Calculated properties

dangling bond of a carbon antisite (top-layer silicon site, bonded to three carbon atoms) near the polar-face 4H-SiC–SiO2 interface of model 4, 0.9 Å into the 4H-SiC from interface 1, the Si face, (0001), of 4H-SiC against SiO2, total charge 0, reaction: C• + HF → C-F + H by r2SCAN meta-GGA (remark: one path at one site in one model; not checked against measurements) => initial-state energy, EIS, with the lone neutral dangling bond and HF in the gas phase as the energy zero -0.25 eV, transition-state energy relative to the isolated neutral dangling bond and gas-phase HF 2.24 eV, energy change from the isolated neutral dangling bond and gaseous HF to the final state 1.46 eV, asymptotic reaction energy (separated reactants to separated products) 1.47 eV